Formula & Case & Functional & Remark & Result \\
\hline
As_Ni substitutional defect in the first atomic layer of the Ni-terminated δ-Ni$_2$Si(100) surface & crystal axes b, a, c in order of increasing length & BEEF-vdW on rescaled rev-vdW-DF2 geometries & the same calculation in rev-vdW-DF2 missed its lab check on pure metals; the clean slab may be magnetic; metastable, as the impurity lies lower away from the site & E$_{sub}$ (As from AsH$_3$(g) − 3/2 H$_2$(g), Ni to FM bulk Ni) -0.95 eV \\
single substitutional P impurity in the surface plane of Mo(111) & - & RPBE on rescaled rev-vdW-DF2 geometries & the same calculation in rev-vdW-DF2 missed its lab check on pure metals & energy change on replacing one molybdenum atom with phosphorus drawn from gaseous PH$_3$ less 3/2 H$_2$, the removed atom going to solid molybdenum -1.97 eV; segregation energy E$_{seg}$ with respect to the same type of site at a depth of 5.2 Å (negative if this site is favoured) -2.51 eV \\
Si-terminated PtSi(011) surface with one Si atom at 5.1 Å depth replaced by F & crystal axes b, a, c in order of increasing length & RPBE on rescaled rev-vdW-DF2 geometries & the same calculation in rev-vdW-DF2 missed its lab check on pure metals & F_Si defect formation energy with chemical potentials fixed by gas-phase HF minus ½ H$_2$ for F and the elemental solid for Si 2.58 eV \\
P_Pd in Pd(111) (site depth 4.5 Å) & - & r2SCAN+rVV10 on rescaled rev-vdW-DF2 geometries & the same calculation in rev-vdW-DF2 missed its lab check on pure metals & energy change on replacing one palladium atom with phosphorus drawn from gaseous PH$_3$ less 3/2 H$_2$, the removed atom going to solid palladium -1.20 eV \\
single Mg-for-Si substitution 0.6 Å under the mixed Co–Si termination of CoSi(100) & - & rev-vdW-DF2 & this method missed its lab check on pure metals; the clean slab may be magnetic & substitution energy of Mg for Si relative to bulk Mg and bulk Si 0.93 eV \\
Pt in place of one Ni atom 4.0 Å below the Ni/Si-terminated NiSi(111) surface & axes b < a < c & rev-vdW-DF2 & this method missed its lab check on pure metals & Pt-on-Ni substitutional formation energy E$_{form}$ with chemical potentials from the elemental solids (Ni ferromagnetic) -0.16 eV \\
Mo_Al in RhAl(110) (Al/Rh-terminated, site depth 2.2 Å) & - & BEEF-vdW on rescaled rev-vdW-DF2 geometries & the same calculation in rev-vdW-DF2 missed its lab check on pure metals & substitution energy of Mo for Al relative to bulk Mo and bulk Al 2.93 eV; segregation energy E$_{seg}$ with respect to the same type of site at a depth of 4.3 Å (negative if this site is favoured) -0.55 eV \\
Al in place of one Si atom 5.4 Å below the Si-terminated C49-TiSi2(021) surface & axes a < c < b & r2SCAN+rVV10 on rescaled rev-vdW-DF2 geometries & the same calculation in rev-vdW-DF2 missed its lab check on pure metals; the real surface would probably be partly covered by its own adatoms & substitution energy of Al for Si relative to bulk Al and bulk Si 0.30 eV \\
Al-terminated Al$_3$Ta(110) surface with one Al atom at 1.1 Å depth replaced by Mg & - & RPBE on rescaled rev-vdW-DF2 geometries & the same calculation in rev-vdW-DF2 missed its lab check on pure metals & substitution energy of Mg for Al relative to bulk Mg and bulk Al 0.89 eV; segregation energy E$_{seg}$ with respect to the same type of site at a depth of 4.0 Å (negative if this site is favoured) -0.06 eV \\
Ti_Cu in Cu(110) (site depth 1.2 Å) & - & RPBE on rescaled rev-vdW-DF2 geometries & the same calculation in rev-vdW-DF2 missed its lab check on pure metals & substitution energy of Ti for Cu relative to bulk Ti and bulk Cu 0.21 eV; segregation energy E$_{seg}$ with respect to the same type of site at a depth of 3.7 Å (negative if this site is favoured) -0.05 eV \\
(112) slab of tetragonal WSi$_2$ with one In atom substituted at the W site 5.1 Å below its Si-terminated surface & - & rev-vdW-DF2 & this method missed its lab check on pure metals & energy change on replacing one tungsten atom with indium drawn from gaseous InH$_3$ less 3/2 H$_2$, the removed atom going to solid tungsten 1.93 eV \\
Ru_W in a-W$_{64}$B$_{20}$N$_{16}$ & site-averaged & RPBE on r2SCAN geometries & not checked against measurements; a learned potential made the glass & formation energy of the substitutional atom, bulk Ru and W references -0.20 eV \\
single substitutional Ag impurity in the surface plane of Ru(0001) & - & RPBE on rescaled rev-vdW-DF2 geometries & the same calculation in rev-vdW-DF2 missed its lab check on pure metals & substitution energy of Ag for Ru relative to bulk Ag and bulk Ru 0.15 eV; segregation energy E$_{seg}$ with respect to the same type of site at a depth of 4.2 Å (negative if this site is favoured) -1.59 eV \\
Br in place of one Ir atom in the top plane of the stepped Ir(211) surface & Br relaxes off the site & RPBE on rescaled rev-vdW-DF2 geometries & the same calculation in rev-vdW-DF2 missed its lab check on pure metals & Br_Ir defect formation energy with chemical potentials fixed by gas-phase HBr minus ½ H$_2$ for Br and the elemental solid for Ir -0.91 eV; segregation energy E$_{seg}$ with respect to the same type of site at a depth of 4.6 Å (negative if this site is favoured) -6.30 eV \\
La_Ta in a-Ta$_4$N$_5$ & site-averaged & PBEsol on r2SCAN geometries & not checked against measurements; a learned potential made the glass & formation energy of the substitutional atom, bulk La and Ta references 0.19 eV \\
Ga in place of one Ti atom 4.2 Å below the Al-terminated γ-TiAl(110) surface & indices of the four-atom cell & BEEF-vdW on rescaled rev-vdW-DF2 geometries & the same calculation in rev-vdW-DF2 missed its lab check on pure metals & energy change on replacing one titanium atom with gallium drawn from gaseous GaH$_3$ less 3/2 H$_2$, the removed atom going to solid titanium -1.23 eV \\